Computed values

* PbRhIrSc3 [P4mm]: LAK (remark: doubtful: it includes the strain energy of another functional's geometry) total energy with respect to the I4/mmm configuration with 100% unlike-atom pairs 9.587 meV/atom